BaSr2HfSn2O9 [No. 156] / r²SCAN / volume 14 Å³ per atom